Computed values

When TlTaO4 (Cmc2_1) (biaxially strained by -0.8% in the (001) plane) is calculated with DFT-PBE, the mean atomic volume is 14.1 Å^3/atom. When Mn2FeGe (Ama2) is calculated with DFT-PBE, the unit-cell edge length a is 4.163 Å, the unit cell dimension b is 8.935 Å, the c lattice constant is 5.133 Å, the crystallographic density D_x is 8.292 g/cc, the mean nearest-neighbour distance is 2.494 Å and the d_min(Mn–first shell) is 2.469 Å. We ran MACE-MPA-0 (machine-learned potential) on WMoN2 (Pmm2) (uniaxial strain ε = -0.5% along [001]) and found that its total energy per atom referenced to zero strain is 0.392 meV per atom and its σ (uniaxial, tension positive) is -2.575 GPa. When a nanosheet of WV2S6 is calculated with DFT-PBE, the magnetic moment per atom is 0.03 μB/atom. When TaSi5Ge6 (P-4m2) is calculated with DFT-PBEsol, the formation energy per atom is 0.27 eV per atom. We ran DFT-PBEsol on Hg3Sb2 (Pn-3m) (lattice fixed to that of Cd3Sb2) (remark: doubtful) and found that its density of states within about 0.2 eV of the Fermi energy is 0.433 states/eV per atom. When LuSi2TaO8 (I-4) ((001)-plane biaxial strain: +2.4%, cell clamped out of plane) is calculated with DFT-PBEsol, the theoretical energy gap is 3.13 eV. When LiFeF4 (I41/amd) (at 5 GPa) is calculated with DFT-PBE (remark: not the ground state), the mean atomic volume is 10.8 Å^3/atom. We ran DFT (LDA) on BaAlSiH (P3m1) (biaxially strained by +1% in the (0001) plane) and found that its m_e* is 0.25 m0. We ran rev-vdW-DF2 on ZrMoS4 (P-6m2) and found that its unit-cell edge length a is 3.356 Å, its c lattice constant is 12.23 Å, its crystallographic density D_x is 4.390 g/cc, its mean nearest-neighbour distance is 2.495 Å, its d_min(Zr–first shell) is 2.534 Å and its longest Zr bond length in the first coordination shell is 2.534 Å. We ran DFT-PBEsol on rock-salt ZrN (Fm-3m) (remark: doubtful) and found that its average Fermi velocity is 10.12 10⁵ m/s. We ran Stillinger-Weber (force field) on CdZnSe2 (P-4m2) (biaxially strained by +2% in the (001) plane) and found that its mean atomic volume is 25.6 Å^3/atom. When RbCuMnN2 (P-4m2) is calculated with MACE-MPA-0 (machine-learned potential), the lowest Γ-point phonon frequency excluding acoustic modes (imaginary reported as negative) is 44.38 cm-1. We ran DFT-PBEsol on RhCo (Fd-3m) and found that its magnetic moment per atom is 1.12 μB/atom. We ran DFT-PBEsol on Ga7AlN8 (P3m1) (biaxially strained by +1% in the (0001) plane) and found that its total energy per atom referenced to zero strain is 2.873 meV per atom and its mean in-plane stress σ_∥ (positive = tensile) is 4.177 GPa. We ran HSE06@PBE on Mo4Te7S (Cm) (+3% biaxial strain in the (001) plane, other dimensions held) (remark: doubtful: the step to a band edge, which was taken from another method's bands, may not hold here) and found that its theoretical energy gap is 1.02 eV. Experimentally, Si0.5Ge0.5 (alloy, amorphous) has an optical gap of 1.43 eV (film, hydrogenated a-Si,Ge:H, about 50 at.% Ge, magnetron sputtered, Tauc plot). We ran GW (G₀W₀@PBE) on SiGe (P3m1) and found that its theoretical energy gap is 0.66 eV. When ZrTiN2O (Cc) is calculated with DFT-PBE, the d_min(O–first shell) is 2.005 Å and the longest O bond length in the first coordination shell is 2.229 Å. We ran PET-OMAD-S (machine-learned potential) on NbReS2Te2 (Pmn21) (remark: doubtful: it includes the strain energy of another functional's geometry) and found that its formation energy per atom is -0.49 eV per atom. We ran DFT-PBEsol on Li2TaSbO6 (R3) and found that its static dielectric constant κ is 23.3. When Ge3N4 (P31c) ([0001] axis strained by +3.6%, remaining dimensions unchanged) is calculated with DFT-PBEsol, the total energy per atom referenced to zero strain is 15.27 meV per atom and the σ (uniaxial, tension positive) is 10.78 GPa. When ScBiNi2O6 (C2) is calculated with PBE+U, the formation energy per atom is -1.84 eV per atom. When RuCoNiSi6 (I4mm) (under an applied pressure of 3 GPa) is calculated with DFT-r2SCAN, the mean atomic volume is 13.2 Å^3/atom. We ran rev-vdW-DF2 on W2SSe3 (P-6m2) and found that its theoretical energy gap is 0.62 eV.